1. amorphous InGaZnO4 of low density (5.53 g/cm³), O atom (bonded to 1 Ga and 2 Zn; 2.95 Å from the defect) at interstitial H (charge -1; as H on metal; nearest metals Zn at 1.6 Å, Zn at 1.7 Å, Zn at 2.9 Å, Zn at 3.1 Å and In at 3.3 Å): r²SCAN (remark: not checked against measurements; a learned potential made the glass; usually not the lowest form at this charge; without the cell's charged background, about 0.2 eV higher per unit of positive charge; with the core hole its sign may differ) initial-state O 1s binding-energy shift (relative to its element's mean in the defect-free film) -0.48 eV, initial-state O 1s binding-energy shift (relative to the same atom without the defect) -0.27 eV